DFT results

Formula  Space group  System  Functional  Remark  Result
zinc-blende SiGe  F-43m  vacancy of Ge next to a vacancy of Ge, an ordered alloy  HSE06  v_Ge–v_Ge(-1) can rearrange into a lower defect  total magnetization for charge state q = -1 1 Bohr magnetons
HfZrO4  Pc  aluminum–yttrium complex (AlHf–YHf), ordered alloy phase  HSE06  the host may rearrange around Al_Hf–Y_Hf(0)  total magnetization for charge state q = 0 0 Bohr magnetons